crystal & space group & theory & enthalpy of formation [eV atom⁻¹] \\
\hline
Chevrel-phase PuMo$_{6}$Se$_{8}$ & - & r2SCAN & -0.83 \\
Cu$_{2}$GaAlS$_{4}$ & No. 82 & r2SCAN & -0.84 \\
Rb$_{2}$NbF$_{7}$ & No. 15 & r2SCAN & -3.35 \\
CaPdCuP$_{2}$ & No. 119 & r2SCAN & -0.81 \\
C$_{16}$H$_{28}$N$_{2}$O$_{5}$ & No. 1 & r2SCAN+rVV10 & -0.29 \\
MgPd$_{9}$Sn$_{2}$ & No. 123 & r2SCAN & -0.48 \\
La$_{6}$SbAs$_{3}$Te$_{2}$ & No. 12 & r2SCAN+rVV10 & -1.84 \\
CaSnS$_{2}$ & No. 31 & r2SCAN & -1.41 \\